When ZrPt₂S₆ (C2/m, no. 12) (uniaxially strained by -0.5% along [010]) is calculated with rev-vdW-DF2, the V/N is 19.8 A^3/atom.
When ordered LiSrAs₀.₇₅P₀.₂₅ (Pm, no. 6) (under 3 GPa pressure) is calculated with DFT (r2SCAN), the harmonic mean of the directional hole effective masses is 0.354 m_e.
When β-MnO₂ (P4₂/mnm, no. 136) ((001) biaxial strain, ε = +1.5%) is calculated with hybrid DFT (HSE06), the perpendicular strain ε_⊥ along the (001) normal is -0.873 %.
We ran TASK on Co₂PtNi₃ (P3m1, no. 156) ((0001) biaxial strain, ε = -1.2%) and found that its calculated VBM–CBM gap is 0.00 eV.
When Ni₂AgCu₅ (C2/m, no. 12) (uniaxially strained by +2% along [001]) is calculated with PET-OMat-S (machine-learned potential), the V/N is 12.3 A^3/atom.
We ran r²SCANh on Ga₂Se₂Te (I4₁md, no. 109) ((001) biaxial strain, ε = -1.5%) and found that its calculated VBM–CBM gap is 2.62 eV.
We ran SevenNet-l3i5 (machine-learned potential) on Al₄NbC₅ (I4/m, no. 87) and found that its bulk modulus B_0 is 209 GPa.
When Si₂CO₆ (C2, no. 5) ((001) biaxial strain, ε = +0.5%) is calculated with DFT (PBEsol) (remark: without LO-TO splitting), the ω_max(Γ) is 1164 cm^-1.
When Fe₆GaTl (P4/mmm, no. 123) ((001) biaxial strain, ε = +0.75%) is calculated with DFT (LDA), the V/N is 12.2 A^3/atom.
We ran DFT (PBEsol) on ordered Mg₀.₅Zn₀.₅S₀.₂₅Se₀.₅Te₀.₂₅ (Amm2, no. 38) and found that its V/N is 24.8 A^3/atom.
We ran DFT (PBEsol) on V₄CrCN₄ (I4mm, no. 107) and found that its mass density is 6.306 g/cm^3, its average nearest-neighbor distance ⟨d_NN⟩ is 1.998 Å, its a-axis lattice constant is 2.881 Å, its unit cell dimension c is 20.54 Å and its average V-site bond length (6 nearest neighbors) is 2.046 Å.
When Ba₂IrCuO₆ (I4/m, no. 87) ((100) biaxial strain, ε = +2%) is calculated with hybrid DFT (HSE06) (remark: doubtful), the magnetization M is 0.20 Bohr magnetons per atom.
We ran r²SCAN+rVV10 on VSn2TaTe7Se (Pm) (at 8 GPa) and found that its density of electronic states g(E) within roughly 0.4 eV on either side of the Fermi level is 0.440 states/eV per atom.
We ran WC on antiperovskite Sr₃SnO (Pm3̄m, no. 221) (+3% [110]/[001] shear strain) and found that its calculated VBM–CBM gap is 0.00 eV.
We ran DFT (PBEsol) on NbPt (Pnma) and found that its bulk modulus B_0 is 242 GPa.
We ran WC on Ga₂Al₂NP₃ (P3m1, no. 156) (remark: doubtful: the gap is so narrow that the bands may be crossed or inverted) and found that its calculated lowest direct bandgap is 0.102 eV.